Simulation summary

* IrNi5 [P-62m, #189], +1.5% biaxial strain in the (0001) plane: PBEsol+DMFT highest long-lived on-site d-electron moment in the paramagnetic (PM) phase 0.299 μ_B, instantaneous d-shell moment (maximum over sites) 1.062 μ_B, QP mass enhancement 1.785
* Fe6NO [R-3]: PBEsol+DMFT highest long-lived on-site d-electron moment in the paramagnetic (PM) phase 1.543 μ_B, instantaneous d-shell moment (maximum over sites) 2.287 μ_B, QP mass enhancement 3.644
* TaNbWMo [F-43m, #216]: PBEsol+DMFT highest long-lived on-site d-electron moment in the paramagnetic (PM) phase 0.048 μ_B, instantaneous d-shell moment (maximum over sites) 1.742 μ_B, QP mass enhancement 1.046
* MnPtAg2 [P4/mmm, #123], at 2.5 GPa: PBEsol+DMFT highest long-lived on-site d-electron moment in the paramagnetic (PM) phase 4.032 μ_B, instantaneous d-shell moment (maximum over sites) 4.105 μ_B
* Co4Cu3 [I4/mmm, #139]: PBEsol+DMFT highest long-lived on-site d-electron moment in the paramagnetic (PM) phase 0.850 μ_B, instantaneous d-shell moment (maximum over sites) 1.615 μ_B, QP mass enhancement 2.406
* W3Ag2Ni [P4/mmm, #123]: PBEsol+DMFT highest long-lived on-site d-electron moment in the paramagnetic (PM) phase 0.097 μ_B, instantaneous d-shell moment (maximum over sites) 1.050 μ_B, QP mass enhancement 1.077
* Ti2Cr2N3 [I4/mmm, #139], +4.5% shear strain between [110] and [001]: PBEsol+DMFT highest long-lived on-site d-electron moment in the paramagnetic (PM) phase 1.203 μ_B, instantaneous d-shell moment (maximum over sites) 2.280 μ_B, QP mass enhancement 2.330
* SrNiMnGe2 [I-4m2, #119], -1.5% biaxial strain in the (110) plane, other dimensions held: PBEsol+DMFT highest long-lived on-site d-electron moment in the paramagnetic (PM) phase 2.331 μ_B, instantaneous d-shell moment (maximum over sites) 2.860 μ_B
* CdCoF5 [Immm, #71], +1.2% shear strain between [010] and [001]: PBEsol+DMFT highest long-lived on-site d-electron moment in the paramagnetic (PM) phase 3.804 μ_B, instantaneous d-shell moment (maximum over sites) 3.827 μ_B
* Ca2CrVO6 [C2/m, #12]: PBEsol+DMFT highest long-lived on-site d-electron moment in the paramagnetic (PM) phase 2.831 μ_B, instantaneous d-shell moment (maximum over sites) 3.021 μ_B
* Rb2NbI6 [Fm-3m, #225]: PBEsol+DMFT highest long-lived on-site d-electron moment in the paramagnetic (PM) phase 0.970 μ_B, instantaneous d-shell moment (maximum over sites) 1.753 μ_B, QP mass enhancement 2.120
* MnNi2InN [P4/mmm, #123]: PBEsol+DMFT highest long-lived on-site d-electron moment in the paramagnetic (PM) phase 2.719 μ_B, instantaneous d-shell moment (maximum over sites) 3.065 μ_B
* CsFe2P2 [I4/mmm, #139]: PBEsol+DMFT highest long-lived on-site d-electron moment in the paramagnetic (PM) phase 0.346 μ_B, instantaneous d-shell moment (maximum over sites) 1.730 μ_B, QP mass enhancement 1.448
* Y6FeBi2 [P-62m, #189], on the lattice of Y6FeSb2: PBEsol+DMFT highest long-lived on-site d-electron moment in the paramagnetic (PM) phase 0.422 μ_B, instantaneous d-shell moment (maximum over sites) 1.905 μ_B, QP mass enhancement 1.106
* Mn3Pt [P-4m2, #115]: PBEsol+DMFT highest long-lived on-site d-electron moment in the paramagnetic (PM) phase 2.951 μ_B, instantaneous d-shell moment (maximum over sites) 3.287 μ_B
* FePdPt2Ni4 [P-4m2, #115], at 12 GPa: PBEsol+DMFT highest long-lived on-site d-electron moment in the paramagnetic (PM) phase 2.478 μ_B, instantaneous d-shell moment (maximum over sites) 2.738 μ_B